Simulation summary

Crystal & System & Method & Remark & Result \\
\hline
the gas-phase dissociative ionization e⁻ + CoCp(CO)(NMe3) → Co(CO)(NMe3)⁺ + Cp + 2 e⁻ & - & B2GP-PLYP-D3(BJ)//ωB97X-D3(BJ) & not checked against measurements; the double hybrid and the other functionals disagree; a ground state's spin is unsure; spin-contaminated & thermodynamic threshold energy at 0 K 7.81 eV \\
amorphous In-Zn mixed oxide with a molar In-to-Zn ratio of 2:1 & O atom (bonded to 2 In and 2 Zn; 3.09 Å from the defect) at interstitial H (charge -1; as a hydroxyl; nearest metals In at 2.4 Å, In at 2.5 Å, Zn at 2.6 Å, In at 2.7 Å and In at 2.8 Å) & HSE06 on r2SCAN geometries & such values missed their lab check; a learned potential made the glass; it may ionize in a larger cell; metals trap two of the electrons, and in HSE06 such forms are almost never as stable as charge +1; includes a lasting rearrangement of the glass & ¹⁷O quadrupolar coupling constant C_Q -3.44 MHz \\